Relaxed structures from a DFT study of Au on Si's site next to interstitial Li in Si (Fd-3m)

They can include metastable forms and reference structures, such as a clean host or a free molecule. Learned potentials proposed many of the starting structures, and made any amorphous part.

A periodic cell (AuLiSi255), relaxed in HSE06:
257
Lattice="-10.8781 10.8781 10.8781 10.8781 -10.8781 10.8781 10.8781 10.8781 -10.8781" pbc="T T T"
Si 8.163 10.87 -8.164
Si 9.519 6.798 -6.799
Si 14.948 6.799 -6.797
Si 6.818 9.499 -6.801
Si 12.221 9.5 -6.797
Si 9.518 12.229 -6.799
Si 6.804 14.95 -6.797
Si 5.447 5.443 -5.434
Si 10.869 5.448 -5.43
Si 16.306 5.444 -5.431
Si 8.168 8.149 -5.432
Si 13.589 8.154 -5.432
Si 5.47 10.847 -5.435
Si 10.874 10.87 -5.434
Si 8.162 13.589 -5.436
Si 4.086 4.085 -4.073
Si 9.519 4.084 -4.064
Si 14.944 4.09 -4.065
Si 6.806 6.797 -4.068
Si 12.233 6.798 -4.064
Si 4.091 9.51 -4.071
Si 9.52 9.511 -4.068
Si 6.807 12.226 -4.071
Si 4.094 14.947 -4.078
Si 5.441 2.716 -2.714
Si 10.874 2.732 -2.692
Si 16.311 2.729 -2.711
Si 8.161 5.441 -2.699
Si 13.585 5.443 -2.692
Si 5.448 8.154 -2.705
Si 10.876 8.156 -2.7
Si 2.724 10.867 -2.716
Si 8.163 10.869 -2.705
Si 5.45 13.593 -2.716
Si 2.735 16.315 -2.725
Si 14.955 1.362 -1.355
Si 4.064 6.802 -1.363
Si 4.078 12.239 -1.362
Si 9.515 1.368 -1.337
Si 6.807 4.067 -1.349
Si 12.222 4.095 -1.317
Si 9.525 6.792 -1.328
Si 14.95 6.802 -1.338
Si 6.804 9.513 -1.332
Si 10.878 -0.004 0.006
Si 2.705 2.708 -0.004
Si 8.162 2.73 0.04
Si 13.597 2.72 0.012
Si 19.038 2.713 -0.007
Si 5.396 5.403 -0.024
Si 2.707 8.157 0.002
Si 8.168 8.15 0.035
Si 13.59 8.155 0.038
Si -0.004 10.874 0.002
Si 5.434 10.883 0.004
Si 2.716 13.601 -0.006
Si 2.711 19.033 -0.019
Si 10.865 5.453 0.07
Si 1.354 17.677 1.346
Si 9.519 -1.364 1.364
Si 1.348 1.343 1.351
Si 6.79 1.347 1.365
Si 12.238 1.352 1.364
Si 17.682 1.353 1.354
Si 4.057 4.057 1.368
Si 9.493 4.105 1.439
Si 14.964 4.079 1.364
Si 6.749 6.72 1.362
Si 1.351 6.798 1.364
Si 12.215 6.826 1.436
Si -1.362 9.519 1.363
Si 4.059 9.53 1.353
Si 9.599 9.571 1.358
Si 1.351 12.245 1.354
Si 6.787 12.257 1.353
Si 4.072 14.966 1.354
Si 10.882 -2.721 2.721
Si 2.693 -0.028 2.715
Si 8.156 -0.008 2.723
Si 13.606 -0.008 2.719
Si -0.004 2.709 2.715
Si 5.384 2.659 2.719
Si 10.886 2.708 2.733
Si 16.325 2.711 2.719
Si -2.718 5.434 2.721
Si 2.708 5.434 2.72
Si 13.609 5.432 2.732
Si -0.005 8.161 2.724
Si 5.4 8.163 2.714
Li 8.148 8.174 2.739
Si -2.717 10.887 2.718
Si 2.702 10.889 2.721
Si 8.155 10.917 2.713
Si -0.006 13.606 2.716
Si 5.428 13.614 2.721
Si -2.711 16.325 2.712
Si 2.711 16.323 2.716
Si -0.008 19.029 2.712
Si 8.069 5.381 2.846
Si 10.938 8.249 2.84
Si 9.518 -4.077 4.081
Si 14.966 -4.079 4.08
Si 6.792 -1.366 4.078
Si 12.246 -1.365 4.081
Si 4.039 1.318 4.084
Si 9.518 1.348 4.082
Si 15.003 1.314 4.078
Si 6.714 3.995 4.09
Si 12.337 3.981 4.08
Si 1.352 4.07 4.079
Si -1.362 6.799 4.081
Si 4.064 6.792 4.086
Si -4.074 9.525 4.079
Si 1.349 9.527 4.084
Si 6.677 9.64 4.102
Si -1.361 12.247 4.081
Si 4.027 12.289 4.073
Si -4.061 14.974 4.081
Si 1.34 14.977 4.078
Au 9.559 6.762 4.182
Si 10.88 -5.437 5.437
Si 8.153 -2.721 5.441
Si 13.606 -2.723 5.442
Si 5.432 -0.01 5.441
Si 10.883 -0.009 5.44
Si 2.709 2.709 5.441
Si 8.155 2.704 5.439
Si 13.665 2.652 5.448
Si 10.999 5.314 5.39
Si -5.431 5.434 5.44
Si -0.003 5.438 5.436
Si 5.417 5.421 5.437
Si -2.718 8.164 5.441
Si 2.708 8.163 5.438
Si 8.058 8.253 5.364
Si -5.43 10.885 5.441
Si -0.006 10.89 5.447
Si -2.716 13.606 5.446
Si 5.35 10.967 5.472
Si 2.686 13.631 5.45
Si 6.805 6.802 6.743
Si 9.514 9.508 6.74
Si 9.519 -6.793 6.798
Si 6.792 -4.078 6.805
Si 12.237 -4.078 6.797
Si 4.076 -1.367 6.804
Si 9.517 -1.363 6.798
Si 6.797 1.349 6.798
Si 12.249 1.345 6.8
Si 1.354 1.352 6.805
Si -1.361 4.081 6.796
Si 4.063 4.072 6.804
Si 9.555 4.062 6.761
Si -4.076 6.8 6.798
Si 1.354 6.798 6.798
Si 12.253 6.761 6.759
Si -6.79 9.519 6.798
Si -1.361 9.525 6.805
Si 4.061 9.52 6.805
Si -4.073 12.241 6.804
Si 1.349 12.251 6.813
Si 6.797 12.255 6.805
Si 8.183 5.442 8.101
Si 10.875 8.133 8.101
Si 5.446 8.155 8.137
Si 8.162 10.869 8.134
Si 10.877 -8.153 8.158
Si 8.157 -5.437 8.159
Si 13.591 -5.44 8.156
Si 5.432 -2.722 8.17
Si 10.876 -2.722 8.158
Si 2.723 -0.002 8.163
Si 8.158 -0.006 8.159
Si 0.001 2.727 8.155
Si 5.441 2.718 8.152
Si 10.88 2.703 8.154
Si -2.717 5.441 8.158
Si 2.713 5.44 8.158
Si -5.433 8.159 8.159
Si -0.002 8.16 8.159
Si -2.718 10.886 8.171
Si 2.709 10.884 8.167
Si 6.8 -6.795 9.521
Si 12.233 -6.797 9.52
Si 9.517 -4.079 9.52
Si 1.372 -1.367 9.529
Si 6.801 -1.362 9.52
Si 12.233 -1.362 9.518
Si -1.363 1.376 9.514
Si 4.084 1.362 9.519
Si 9.521 1.351 9.517
Si -4.077 4.084 9.518
Si 1.358 4.085 9.52
Si 6.815 4.092 9.483
Si 12.239 4.078 9.501
Si -6.791 6.796 9.516
Si -1.36 6.8 9.52
Si 4.083 6.8 9.506
Si 9.52 6.797 9.488
Si -4.078 9.516 9.52
Si 1.355 9.517 9.521
Si 6.802 9.514 9.5
Si 12.224 9.501 9.482
Si -6.801 12.233 9.519
Si 9.517 12.232 9.504
Si 5.443 -5.439 10.884
Si 10.874 -5.44 10.88
Si 8.159 -2.721 10.881
Si 0.036 0.045 10.852
Si 5.447 0.003 10.877
Si -2.718 2.732 10.88
Si 2.731 2.734 10.874
Si 8.162 2.728 10.859
Si -5.436 5.442 10.88
Si 0 5.443 10.88
Si 5.454 5.443 10.857
Si 10.877 5.44 10.858
Si -2.719 8.158 10.881
Si 2.725 8.158 10.872
Si 8.163 8.154 10.858
Si -5.443 10.87 10.877
Si 5.443 10.874 10.869
Si 10.874 10.863 10.857
Si 9.517 -6.805 12.236
Si 6.802 -4.08 12.242
Si 4.092 -1.351 12.243
Si 1.382 1.382 12.246
Si 6.807 1.372 12.23
Si -1.359 4.088 12.243
Si 4.096 4.091 12.229
Si 9.519 4.085 12.225
Si -4.08 6.8 12.241
Si 1.365 6.8 12.237
Si 6.805 6.8 12.225
Si -6.811 9.51 12.23
Si 4.085 9.513 12.232
Si 9.517 9.512 12.225
Si 5.447 -2.717 13.601
Si 2.78 0.055 13.597
Si 0.005 2.731 13.598
Si 5.467 2.747 13.594
Si -2.722 5.444 13.602
Si 2.73 5.443 13.593
Si -5.448 8.156 13.596
Si 5.447 8.154 13.592
Si 4.091 -4.08 14.96
Si 1.444 -1.275 14.965
Si -1.353 1.375 14.964
Si 4.121 1.4 14.962
Si -4.088 4.089 14.962
Si 1.369 4.086 14.958
Si 2.733 -2.716 16.316
Si 0.017 0.019 16.314
Si -2.724 2.731 16.316
Si 2.73 2.729 16.319
Si 1.366 1.374 17.681
Si 2.72 -0.002 19.03

A periodic cell (AuLiSi255, charge -1, net moment 1 μB), relaxed in HSE06:
257
Lattice="-10.8781 10.8781 10.8781 10.8781 -10.8781 10.8781 10.8781 10.8781 -10.8781" pbc="T T T"
Si 10.839 8.125 -8.122
Si 9.519 6.763 -6.762
Si 14.952 6.802 -6.801
Si 6.778 9.519 -6.78
Si 12.231 9.519 -6.82
Si 9.526 12.218 -6.831
Si 6.804 14.948 -6.805
Si 8.172 13.582 -5.459
Si 5.439 5.439 -5.44
Si 10.874 5.413 -5.413
Si 16.311 5.441 -5.442
Si 8.153 8.152 -5.437
Si 5.424 10.874 -5.425
Si 10.879 10.875 -5.449
Si 5.442 16.31 -5.443
Si 4.081 4.079 -4.081
Si 9.52 4.061 -4.061
Si 14.953 4.08 -4.08
Si 6.797 6.798 -4.075
Si 12.237 6.799 -4.082
Si 4.068 9.52 -4.069
Si 9.517 9.518 -4.086
Si 6.801 12.239 -4.087
Si 4.077 14.962 -4.077
Si 5.443 2.722 -2.722
Si 10.88 2.708 -2.709
Si 2.719 5.434 -2.72
Si 8.161 5.437 -2.718
Si 13.595 5.442 -2.721
Si 5.436 8.159 -2.718
Si 10.877 8.16 -2.724
Si 2.712 10.879 -2.712
Si 8.158 10.878 -2.725
Si 5.441 13.598 -2.724
Si 2.716 16.325 -2.716
Si 4.089 1.371 -1.354
Si 9.519 1.353 -1.355
Si 14.962 1.358 -1.358
Si 1.357 4.079 -1.359
Si 6.804 4.081 -1.358
Si 12.24 4.078 -1.358
Si 17.672 4.075 -1.355
Si 4.078 6.8 -1.359
Si 9.522 6.8 -1.361
Si 14.953 6.801 -1.359
Si 1.355 9.517 -1.355
Si 6.799 9.521 -1.362
Si 4.079 12.24 -1.361
Si 1.356 14.964 -1.356
Si 4.069 17.682 -1.347
Si 5.435 -0.004 0.007
Si 10.881 0.001 0.001
Si 8.16 2.718 0.002
Si 13.602 2.718 0
Si 19.053 2.696 -0.041
Si -0.006 5.43 0.005
Si 10.88 5.439 0
Si 16.312 5.441 -0.005
Si 5.473 5.472 -0.002
Si 2.717 8.157 0.002
Si 8.171 8.171 -0.002
Si -0.003 10.878 0.002
Si 5.438 10.879 -0.002
Si 2.717 13.601 -0.003
Si -0.003 16.326 0.003
Au 21.655 -0.001 0.098
Si 2.791 2.783 0.081
Si 4.073 -1.355 1.373
Si 9.517 -1.354 1.353
Si 14.962 -1.36 1.36
Si 1.44 1.346 1.366
Si 17.707 1.341 1.351
Si 6.798 1.362 1.361
Si 12.241 1.36 1.361
Si 4.144 4.144 1.389
Si 9.521 4.08 1.36
Si 14.965 4.073 1.361
Si 1.359 6.794 1.359
Si 6.821 6.82 1.362
Si 12.24 6.798 1.361
Si -1.359 9.514 1.358
Si 4.078 9.518 1.358
Si 9.524 9.524 1.361
Si 1.354 12.24 1.355
Si 6.797 12.238 1.359
Si -1.363 14.962 1.362
Si 4.074 14.961 1.358
Si 1.344 17.691 1.371
Si -1.407 20.298 1.405
Si 5.439 -2.718 2.719
Si 10.88 -2.707 2.706
Si 16.313 -2.726 2.725
Si 2.753 0.024 2.748
Si 8.158 0.001 2.72
Si 13.602 0 2.72
Si 19.03 -0.049 2.724
Si 0.038 2.691 2.696
Si 5.451 2.719 2.736
Si 10.88 2.719 2.72
Si 16.335 2.704 2.705
Si -2.708 5.417 2.707
Si 2.718 5.446 2.734
Si 8.165 5.442 2.721
Si 13.601 5.433 2.717
Si -0.002 8.153 2.72
Si 5.441 8.162 2.72
Si 10.88 8.158 2.721
Si -2.715 10.878 2.714
Si 2.708 10.877 2.709
Si 8.157 10.879 2.72
Si -0.002 13.601 2.718
Si 5.431 13.599 2.712
Si -2.727 16.315 2.726
Si 2.712 16.324 2.714
Si 9.516 -4.058 4.056
Si 14.952 -4.081 4.08
Si 6.798 -1.358 4.081
Si 12.239 -1.358 4.078
Si 4.107 1.355 4.112
Si 9.519 1.361 4.08
Si 14.964 1.361 4.077
Si 1.353 4.071 4.079
Si 6.808 4.083 4.087
Si 12.238 4.08 4.081
Si -1.36 6.786 4.074
Si 4.081 6.805 4.086
Si 9.52 6.801 4.083
Si 14.958 6.794 4.079
Si -4.07 9.513 4.07
Si 1.358 9.515 4.078
Si 6.796 9.52 4.081
Si -1.358 12.237 4.078
Si 4.062 12.238 4.063
Si -4.081 14.952 4.08
Si 1.357 14.959 4.08
Si 6.79 14.961 4.069
Si 10.88 -5.405 5.404
Si 2.71 -2.711 5.429
Si 8.158 -2.716 5.437
Si 13.595 -2.719 5.442
Si 10.879 0.001 5.44
Si 2.723 2.721 5.441
Si 8.165 2.721 5.446
Si 13.601 2.72 5.437
Si 0.004 5.438 5.441
Si 5.442 5.441 5.444
Si 10.88 5.441 5.442
Si 13.589 8.15 5.438
Si -2.718 8.151 5.435
Si 2.719 8.162 5.444
Si 8.16 8.161 5.441
Si -5.424 10.881 5.423
Si 0 10.876 5.438
Si 5.415 10.881 5.416
Si 10.87 10.874 5.443
Si -2.719 13.594 5.441
Si 2.716 13.598 5.435
Si 8.141 13.598 5.427
Si 5.461 0.002 5.462
Si 9.488 -6.734 6.733
Si 6.791 -4.073 6.796
Si 12.236 -4.078 6.799
Si 4.076 -1.36 6.796
Si 9.52 -1.36 6.8
Si 1.357 1.357 6.793
Si 6.814 1.36 6.815
Si 12.239 1.362 6.799
Si -1.361 4.072 6.789
Si 4.079 4.08 6.802
Si 9.519 4.084 6.804
Si -4.079 6.794 6.798
Si 1.358 6.799 6.801
Si 6.8 6.802 6.804
Si 12.224 6.807 6.812
Si -6.765 9.497 6.765
Si -1.359 9.514 6.796
Si 4.081 9.518 6.801
Si 9.505 9.525 6.808
Si -4.075 12.236 6.799
Si 1.361 12.235 6.799
Si 6.765 12.234 6.771
Si -8.126 10.83 8.127
Si 8.128 10.905 8.126
Si 8.143 -5.431 8.16
Si 5.433 -2.716 8.158
Si 10.876 -2.721 8.161
Si 2.718 0.001 8.155
Si 8.168 -0.001 8.169
Si 0 2.718 8.153
Si 5.442 2.72 8.161
Si 10.881 2.723 8.16
Si -2.718 5.432 8.154
Si 2.72 5.441 8.16
Si 8.163 5.446 8.166
Si -5.438 8.149 8.166
Si 0.001 8.159 8.16
Si 5.448 8.167 8.167
Si 10.874 8.183 8.181
Si -2.718 10.874 8.158
Si 2.722 10.879 8.16
Si 5.435 13.6 8.154
Si 9.506 12.229 9.442
Si 9.518 -4.084 9.518
Si 1.358 -1.359 9.515
Si 6.799 -1.363 9.519
Si -1.361 1.36 9.514
Si 4.078 1.357 9.517
Si 9.522 1.362 9.523
Si -4.08 4.078 9.517
Si 1.358 4.077 9.515
Si 6.797 4.081 9.52
Si -1.361 6.797 9.515
Si 4.081 6.799 9.518
Si 9.506 6.814 9.535
Si -9.532 9.537 9.541
Si -4.081 9.52 9.519
Si 1.362 9.519 9.519
Si 6.818 9.52 9.524
Li 12.194 -9.5 9.559
Si 2.716 -2.718 10.877
Si 8.157 -2.725 10.879
Si -0.002 0.001 10.875
Si 5.439 -0.002 10.877
Si -2.72 2.718 10.876
Si 2.708 2.708 10.876
Si 8.159 2.723 10.879
Si -5.44 5.439 10.876
Si 0 5.439 10.876
Si 5.412 5.413 10.881
Si 8.12 8.125 10.917
Si -8.174 8.178 10.883
Si -2.721 8.158 10.876
Si 2.723 8.159 10.878
Si 5.448 10.875 10.877
Si 9.527 -6.838 12.226
Si 6.803 -4.092 12.238
Si 4.081 -1.364 12.237
Si 1.354 1.353 12.237
Si 6.799 1.359 12.236
Si -1.361 4.079 12.235
Si 4.06 4.06 12.236
Si -4.082 6.8 12.236
Si 1.36 6.8 12.234
Si 6.76 6.763 12.237
Si 5.442 -2.727 13.595
Si 2.719 -0.004 13.596
Si -0.003 2.717 13.596
Si 5.436 2.716 13.596
Si -2.721 5.441 13.591
Si 2.717 5.436 13.595
Si 1.358 -1.358 14.96
Si -1.362 1.362 14.958
Si 4.078 1.358 14.954
Si 1.357 4.08 14.952
Si 2.721 2.721 16.314
Si 1.352 1.371 17.669
Si -0.085 2.784 18.965

A periodic cell (AuLiSi255, charge -1, net moment 1 μB), relaxed in DD-r2SCAN (8.5% exact exchange):
257
Lattice="-10.8755 10.8755 10.8755 10.8755 -10.8755 10.8755 10.8755 10.8755 -10.8755" pbc="T T T"
Au 10.776 10.876 -10.778
Si 8.152 10.827 -8.153
Si 10.837 8.123 -8.12
Si 9.516 6.762 -6.761
Si 14.948 6.8 -6.799
Si 6.779 9.516 -6.78
Si 12.228 9.516 -6.817
Si 9.523 12.216 -6.828
Si 6.802 14.944 -6.803
Si 8.169 13.579 -5.456
Si 5.437 5.438 -5.438
Si 10.871 5.413 -5.412
Si 16.307 5.44 -5.44
Si 8.151 8.15 -5.435
Si 5.424 10.871 -5.424
Si 10.876 10.872 -5.447
Si 5.441 16.306 -5.441
Si 4.079 4.078 -4.079
Si 9.517 4.06 -4.06
Si 14.949 4.079 -4.079
Si 6.795 6.796 -4.073
Si 12.234 6.797 -4.08
Si 4.068 9.518 -4.068
Si 9.515 9.516 -4.084
Si 6.799 12.236 -4.085
Si 4.075 14.958 -4.076
Si 5.441 2.721 -2.72
Si 10.877 2.707 -2.708
Si 2.718 5.434 -2.718
Si 8.158 5.435 -2.716
Si 13.591 5.44 -2.72
Si 5.434 8.157 -2.717
Si 10.874 8.158 -2.723
Si 2.711 10.876 -2.712
Si 8.156 10.875 -2.724
Si 5.439 13.594 -2.723
Si 2.714 16.32 -2.715
Si 4.087 1.37 -1.352
Si 9.516 1.353 -1.354
Si 14.958 1.357 -1.357
Si 1.357 4.08 -1.358
Si 6.802 4.08 -1.356
Si 12.237 4.077 -1.357
Si 17.668 4.074 -1.354
Si 4.077 6.799 -1.358
Si 9.519 6.798 -1.36
Si 14.949 6.799 -1.358
Si 1.355 9.515 -1.355
Si 6.798 9.518 -1.361
Si 4.077 12.237 -1.36
Si 1.355 14.96 -1.355
Si 6.796 14.953 -1.36
Si 4.068 17.678 -1.346
Si 1.339 20.408 -1.334
Si 5.434 -0.004 0.008
Si 10.878 0 0.002
Si 8.158 2.717 0.003
Si 13.598 2.717 0
Si 19.048 2.696 -0.038
Si -0.007 5.429 0.006
Si 10.877 5.437 0.001
Si 16.308 5.439 -0.004
Si 5.471 5.47 -0.001
Si 2.716 8.155 0.002
Si 8.169 8.169 -0.002
Si -0.003 10.875 0.002
Si 5.436 10.876 -0.001
Si 2.716 13.597 -0.002
Si 8.156 13.593 -0.002
Si -0.004 16.322 0.004
Si 5.436 16.313 -0.002
Si 2.788 2.781 0.082
Si -1.351 4.041 1.35
Si 4.071 -1.355 1.372
Si 9.514 -1.354 1.354
Si 14.959 -1.36 1.36
Si 1.433 1.346 1.368
Si 17.702 1.341 1.351
Si 6.796 1.361 1.362
Si 12.238 1.36 1.361
Si 4.141 4.141 1.389
Si 9.518 4.078 1.361
Si 14.961 4.072 1.361
Si 1.358 6.793 1.36
Si 6.819 6.818 1.362
Si 12.237 6.796 1.361
Si -1.359 9.512 1.359
Si 4.077 9.516 1.359
Si 9.522 9.522 1.361
Si 1.354 12.237 1.355
Si 6.796 12.235 1.359
Si -1.363 14.958 1.362
Si 4.072 14.957 1.358
Si 1.344 17.686 1.372
Si -1.402 20.295 1.401
Si 5.436 -2.717 2.718
Si 10.877 -2.706 2.706
Si 16.309 -2.725 2.724
Si 2.75 0.025 2.747
Si 8.156 0.001 2.72
Si 13.599 0 2.72
Si 0.037 2.693 2.699
Si 5.449 2.719 2.736
Si 10.877 2.718 2.72
Si 16.331 2.704 2.706
Si -2.708 5.416 2.707
Si 2.717 5.445 2.734
Si 8.162 5.441 2.721
Si 13.597 5.431 2.717
Si -0.002 8.151 2.72
Si 5.439 8.16 2.72
Si 10.877 8.156 2.721
Si -2.715 10.875 2.715
Si 2.708 10.875 2.71
Si 8.155 10.876 2.72
Si -0.002 13.597 2.718
Si 5.43 13.595 2.712
Si -2.726 16.311 2.726
Si 2.711 16.319 2.715
Si 9.513 -4.057 4.057
Si 14.948 -4.08 4.08
Si 6.796 -1.358 4.081
Si 12.236 -1.357 4.078
Si 4.105 1.355 4.111
Si 9.516 1.36 4.08
Si 14.96 1.36 4.077
Si 1.354 4.072 4.08
Si 6.806 4.082 4.087
Si 12.235 4.078 4.08
Si -1.36 6.785 4.075
Si 4.08 6.803 4.086
Si 9.517 6.799 4.082
Si 14.954 6.792 4.078
Si -4.07 9.511 4.07
Si 1.358 9.513 4.078
Si 6.794 9.518 4.08
Si -1.359 12.234 4.078
Si 4.062 12.234 4.064
Si -4.08 14.948 4.08
Si 1.357 14.955 4.08
Si 6.788 14.958 4.069
Si 10.876 -5.405 5.405
Si 2.709 -2.711 5.429
Si 8.156 -2.716 5.436
Si 13.592 -2.719 5.441
Si 10.876 0 5.439
Si 2.723 2.72 5.44
Si 8.163 2.72 5.446
Si 13.598 2.719 5.436
Si 0.004 5.437 5.441
Si 5.44 5.44 5.444
Si 10.877 5.439 5.441
Si -2.717 8.15 5.435
Si 13.586 8.147 5.437
Si 2.718 8.16 5.444
Si 8.157 8.159 5.441
Si -5.424 10.878 5.424
Si 0 10.874 5.438
Si 5.414 10.878 5.417
Si 10.867 10.871 5.442
Si -2.718 13.591 5.44
Si 2.715 13.594 5.435
Si 8.138 13.595 5.426
Si 5.459 0.003 5.461
Si 9.486 -6.734 6.734
Si 6.789 -4.072 6.795
Si 12.233 -4.077 6.798
Si 4.075 -1.359 6.795
Si 9.517 -1.359 6.799
Si 1.357 1.357 6.792
Si 6.812 1.359 6.814
Si 12.235 1.361 6.798
Si -1.361 4.071 6.789
Si 4.078 4.079 6.801
Si 9.517 4.082 6.803
Si -4.078 6.792 6.797
Si 1.358 6.798 6.8
Si 6.798 6.8 6.803
Si 12.221 6.804 6.81
Si -6.766 9.494 6.766
Si -1.359 9.512 6.796
Si 4.08 9.516 6.8
Si 9.503 9.522 6.807
Si -4.075 12.233 6.798
Si 1.36 12.232 6.799
Si 6.764 12.231 6.771
Si -8.127 10.825 8.128
Si 8.128 10.903 8.127
Si 8.141 -5.43 8.158
Si 5.431 -2.715 8.157
Si 10.873 -2.721 8.159
Si 2.716 0.001 8.154
Si 8.165 -0.001 8.168
Si -0.001 2.717 8.152
Si 5.44 2.719 8.16
Si 10.877 2.722 8.159
Si -2.717 5.431 8.153
Si 2.719 5.44 8.159
Si 8.161 5.444 8.165
Si -5.437 8.147 8.165
Si 0.001 8.158 8.16
Si 5.446 8.165 8.166
Si 10.871 8.178 8.178
Si -2.718 10.871 8.157
Si 2.721 10.876 8.159
Si 5.434 13.596 8.152
Si 9.504 12.225 9.445
Si 9.515 -4.083 9.517
Si 1.357 -1.359 9.514
Si 6.797 -1.362 9.517
Si -1.361 1.359 9.513
Si 4.077 1.357 9.515
Si 9.52 1.362 9.521
Si 1.357 4.076 9.514
Si 6.795 4.08 9.519
Si -1.361 6.795 9.514
Si 4.08 6.797 9.517
Si 9.504 6.81 9.532
Si -4.081 9.518 9.517
Si 1.361 9.517 9.518
Si 6.816 9.517 9.523
Li 12.191 -9.499 9.557
Si 2.715 -2.717 10.875
Si 8.155 -2.724 10.877
Si -0.002 0 10.873
Si 5.437 -0.002 10.876
Si 2.707 2.707 10.874
Si 8.157 2.721 10.878
Si -0.001 5.437 10.874
Si 5.411 5.413 10.88
Si 8.119 8.123 10.914
Si -8.174 8.176 10.881
Si -2.721 8.156 10.874
Si 2.722 8.157 10.877
Si 5.446 10.872 10.875
Si 6.8 -4.09 12.236
Si 4.079 -1.363 12.235
Si 1.354 1.353 12.235
Si 6.797 1.359 12.234
Si -1.361 4.078 12.233
Si 4.06 4.06 12.234
Si -4.082 6.798 12.233
Si 1.359 6.798 12.232
Si 6.76 6.762 12.235
Si 5.44 -2.726 13.593
Si 2.718 -0.004 13.594
Si -0.003 2.717 13.593
Si 5.435 2.715 13.594
Si -2.721 5.44 13.589
Si 2.716 5.435 13.593
Si 1.356 4.079 14.949
Si 1.358 -1.358 14.957
Si -1.362 1.361 14.955
Si 4.077 1.357 14.951
Si 2.72 2.721 16.311
Si 1.351 1.37 17.665
Si -0.085 2.781 18.963
